Simulation summary

Ag₃Al (Pmmn, no. 59)
functional: LDA
D(E) averaged from about 0.2 eV below to about 0.2 eV above E_F: 0.305 states/eV per atom

Nb₂CN (Imm2, no. 44)
functional: PBEsol
D(E) averaged from about 0.2 eV below to about 0.2 eV above E_F: 0.519 states/eV per atom
Fermi velocity averaged over the Fermi surface: 3.373 10⁵ m/s

CoPtGe₂ (Pmn2₁, no. 31), (100)-oriented surface, t_film = 3.6 Å
functional: r2SCAN+rVV10
D(E) averaged from about 0.2 eV below to about 0.2 eV above E_F: 0.852 states/eV per atom

PdNiSi₂ (P2₁, no. 4)
functional: WC
D(E) averaged from about 0.2 eV below to about 0.2 eV above E_F: 0.317 states/eV per atom

LaCu₂Si₂ (I4/mmm, no. 139), (100)-oriented surface, t_film = 8.2 Å
functional: r2SCAN+rVV10
D(E) averaged from about 0.2 eV below to about 0.2 eV above E_F: 0.420 states/eV per atom

Cu, (111) film, ~10 Å thick, outermost Cu replaced by Ni
functional: PBEsol
D(E) averaged from about 0.2 eV below to about 0.2 eV above E_F: 1.002 states/eV per atom

Sc₃Pb (I4/mmm, no. 139), (100)-oriented surface, t_film = 6.5 Å
functional: r²SCAN
D(E) averaged from about 0.2 eV below to about 0.2 eV above E_F: 1.458 states/eV per atom

Ag₂Ti₂SiGe (Pmn2₁, no. 31), (100)-oriented surface, t_film = 7.6 Å
functional: PBEsol
D(E) averaged from about 0.2 eV below to about 0.2 eV above E_F: 0.939 states/eV per atom

α-Ta
functional: PBEsol
D(E) averaged from about 0.2 eV below to about 0.2 eV above E_F: 1.329 states/eV per atom
Fermi velocity averaged over the Fermi surface: 6.071 10⁵ m/s

zinc-blende NbN (F-43m), (110) surface, 8.4 Å film
functional: LDA
D(E) averaged from about 0.2 eV below to about 0.2 eV above E_F: 0.625 states/eV per atom

LiZn, (111) film, ~14 Å thick, outermost Zn replaced by Ga
functional: PBE
D(E) averaged from about 0.2 eV below to about 0.2 eV above E_F: 0.303 states/eV per atom

AuCu₃Sn₄ (P-3m1, no. 164), (10-10)-oriented surface, t_film = 10.8 Å
functional: PBE+D3(BJ)
D(E) averaged from about 0.2 eV below to about 0.2 eV above E_F: 0.459 states/eV per atom

ZrSnSe₄ (C2/m, no. 12)
functional: LDA (VWN)
D(E) averaged from about 0.2 eV below to about 0.2 eV above E_F: 0.275 states/eV per atom

YNi, (001) film, thickness ≈ 11 Å
functional: PW91
D(E) averaged from about 0.2 eV below to about 0.2 eV above E_F: 0.633 states/eV per atom

Ni2SiGe (Pmc21)
functional: PBEsol
D(E) averaged from about 0.2 eV below to about 0.2 eV above E_F: 0.278 states/eV per atom

RuNiGe₂ (P2₁, no. 4), (001)-oriented surface, t_film = 9.5 Å
functional: PBE
D(E) averaged from about 0.2 eV below to about 0.2 eV above E_F: 0.590 states/eV per atom

W₂MoSi₆ (C2/m, no. 12), (100)-oriented surface, t_film = 15.6 Å
functional: LDA
D(E) averaged from about 0.2 eV below to about 0.2 eV above E_F: 0.332 states/eV per atom

tetragonal CsO₂, (100)-oriented surface, t_film = 4.5 Å
functional: optB86b-vdW
D(E) averaged from about 0.2 eV below to about 0.2 eV above E_F: 2.104 states/eV per atom

Ni₂Al₅ (C2/m, no. 12), (100)-oriented surface, t_film = 8.9 Å
functional: r2SCAN+rVV10
D(E) averaged from about 0.2 eV below to about 0.2 eV above E_F: 0.334 states/eV per atom

VCrMo2N4 (P-3m1)
functional: revPBE
remark: doubtful
D(E) averaged from about 0.2 eV below to about 0.2 eV above E_F: 0.594 states/eV per atom

PdTeSe (P3m1, no. 156), (11-20)-oriented surface, t_film = 5.9 Å
functional: PBE
remark: doubtful
D(E) averaged from about 0.2 eV below to about 0.2 eV above E_F: 0.297 states/eV per atom

ZrMoTe8 (P422), (100) surface, 19.4 Å film
functional: PBE
D(E) averaged from about 0.2 eV below to about 0.2 eV above E_F: 0.580 states/eV per atom

ThCd2 (P6/mmm), (11-20) surface, 7.5 Å film
functional: PBEsol
D(E) averaged from about 0.2 eV below to about 0.2 eV above E_F: 1.095 states/eV per atom

Hf₃S₂Se₂Te₂ (C2/m, no. 12), sheet, number of layers: 1
functional: rev-vdW-DF2
D(E) averaged from about 0.2 eV below to about 0.2 eV above E_F: 0.172 states/eV per atom

alpha-NiS, (10-10)-oriented surface, t_film = 6.0 Å
functional: PBE
D(E) averaged from about 0.2 eV below to about 0.2 eV above E_F: 0.647 states/eV per atom

Pd, (111) film, ~11 Å thick, outermost Pd replaced by Co
functional: LDA
D(E) averaged from about 0.2 eV below to about 0.2 eV above E_F: 1.268 states/eV per atom
degree of spin polarisation around E_F: -65.49 %
largest atomic spin magnetic moment: 1.985 μ_B

MoNi, (001) film, ~11 Å thick ({001} of the parent tetragonal lattice), outermost Mo replaced by Nb
functional: PBEsol
D(E) averaged from about 0.2 eV below to about 0.2 eV above E_F: 1.175 states/eV per atom
largest atomic spin magnetic moment: 0.027 μ_B

FeCoB2 (Amm2)
functional: r2SCAN+rVV10
D(E) averaged from about 0.2 eV below to about 0.2 eV above E_F: 0.547 states/eV per atom
Fermi velocity averaged over the Fermi surface: 2.217 10⁵ m/s
degree of spin polarisation around E_F: -31.19 %
largest atomic spin magnetic moment: 1.558 μ_B

NbWSn₂S₈ (Cm, no. 8), sheet, number of layers: 1
functional: PBE+D3(BJ)
D(E) averaged from about 0.2 eV below to about 0.2 eV above E_F: 0.369 states/eV per atom

WC-type MoN
functional: PBEsol
D(E) averaged from about 0.2 eV below to about 0.2 eV above E_F: 0.554 states/eV per atom
Fermi velocity averaged over the Fermi surface: 6.191 10⁵ m/s

MoRh (P-6m2, no. 187), (11-20)-oriented surface, t_film = 6.9 Å
functional: PBE
D(E) averaged from about 0.2 eV below to about 0.2 eV above E_F: 1.232 states/eV per atom

PtSn, (10-10) film, about 7 Å thick
functional: LDA
D(E) averaged from about 0.2 eV below to about 0.2 eV above E_F: 0.483 states/eV per atom